r2SCAN meta-GGA predicts that Lu7Na2CsO12 in No. 12 has a ΔEf of -3.34 eV/atom. r2SCANh predicts that ReNb7Ta7RhO40 in No. 8 has a theoretical Eg (with SOC) of 1.62 eV, a volumetric mass density of 4.79 g/cc and an energy relative to competing phases of 106 meV atom⁻¹. HSE06+D3 gives GeSi11C12 in No. 157 a theoretical VBM–CBM gap of 3.14 eV. r2SCAN meta-GGA gives the (11-23) face of Al5GeP4 in No. 160 a surface energy σ of 0.96 J m-2. r2SCAN meta-GGA gives NiCoB2 in No. 11 a volumetric mass density of 7.46 g/cc, an energy relative to competing phases of 11 meV atom⁻¹, a cohesive energy of 5.67 eV/atom and an electronic density of states at the Fermi level N(EF) of 0.47 per eV per atom. r2SCAN meta-GGA predicts that CdLi2SiSe4 in No. 82 has a magnetic moment per atom of 0.00 μB per atom. r2SCAN meta-GGA gives Ag7S4 in No. 4 a magnetic moment per atom of 0.00 μB per atom. GGA-PBEsol predicts that Ti2HfMg2CN4 in No. 160 has a ΔEf of -1.32 eV/atom. r2SCAN meta-GGA gives Th3Ge in I-4 (no spin) a volumetric mass density of 10.91 g/cc, a cohesive energy of 5.84 eV/atom and an electronic density of states at the Fermi level N(EF) of 1.105 per eV per atom. When Th3Ge (phase not stated) is measured, the density is 11 g/cm³ (pycnometry). r2SCAN meta-GGA gives the (301) surface of FeRhAl2 in I4/mmm a workfunction of 4.47 eV. r2SCAN+rVV10 gives V2SiTe4 in No. 2 an energy barrier for interlayer sliding of 1.80 meV/Å^2. r2SCAN meta-GGA predicts that K3LiMgNiAs2S2 in P2221 has a volume per atom of 24.6 Å^3/atom. r2SCAN meta-GGA predicts that the (310) face of Pt2Ca3 in No. 127 has a workfunction of 2.95 eV. HSE06 hybrid DFT gives BeMn16Ca7As16 in No. 8 a theoretical VBM–CBM gap of 1.21 eV. r2SCAN+rVV10 gives CdBeCa3As2S2 in No. 166 a bulk modulus of 63 GPa. GGA-PBEsol gives YBe2F7 in Pa-3 a volume per atom of 16.7 Å^3/atom. GGA-PBEsol predicts that Os3Re in No. 194 has a ΔEf of -0.08 eV/atom. r2SCAN meta-GGA gives the (211) surface of Sr12Ge3SiO8 in I23 (remark: may be polar) a surface energy σ of 0.88 J m-2. r2SCAN meta-GGA gives WLa2O6 in No. 15 a static dielectric constant ε0 of 17.8. r2SCAN meta-GGA predicts that La4Cs2O4Te3 in No. 139 has a theoretical VBM–CBM gap of 1.84 eV. r2SCAN meta-GGA gives Mo4Ba5O15 in No. 164 a volume per atom of 13.8 Å^3/atom. r2SCAN meta-GGA gives WV2 in No. 69 a volume per atom of 14.2 Å^3/atom. r2SCAN meta-GGA gives Sn3Ta2Ti4C4 in No. 160 a magnetic moment per atom of 0.00 μB per atom. HSE06 hybrid DFT predicts that TmNa3Si2O7 in No. 173 (remark: 4f levels left out) has a theoretical Eg (direct) of 5.78 eV. GGA-PBEsol gives Ga2IrY3La3 in No. 189 a bulk modulus of 61 GPa. r2SCAN meta-GGA predicts that Au3CuPa2 in No. 25 has a modulus of rigidity (G) of 23 GPa and an elastic modulus of 63 GPa. r2SCAN meta-GGA gives zinc(II) oxide (ZnO) in No. 59 a magnetic moment per atom of 0.00 μB per atom. When ZnO (P63mc) is measured, the saturation moment per atom is 0.0045 μB (298 K, defect-induced magnetism, 480 nm thick film, maximum versus thickness; bulk is diamagnetic, SQUID magnetometry). r2SCAN+rVV10 predicts that zirconium monochloride (ZrCl) in No. 166 has a theoretical VBM–CBM gap of 0.00 eV. HSE06 hybrid DFT predicts that CaMnB2O6 in No. 148 has a theoretical VBM–CBM gap of 3.90 eV. r2SCAN meta-GGA predicts that Rb3Bi2(PO4)3 in C2/c has a volume per atom of 15.0 Å^3/atom. r2SCAN meta-GGA gives MoMgB4 in No. 63 a magnetic moment per atom of 0.00 μB per atom. r2SCAN meta-GGA predicts that the (110) surface of OsBeSi in Ama2 has a workfunction of 4.88 eV.